First-principles data

inverse spinel MgFe₂O₄ (P4₁22), neutral O-site vacancy by r2SCAN+U -> total magnetic moment change ΔM upon vacancy formation 0.00 μB
ZnInAsTe (R3m), neutral Zn vacancy by r2SCAN+rVV10 -> total magnetic moment change ΔM upon vacancy formation 0.00 μB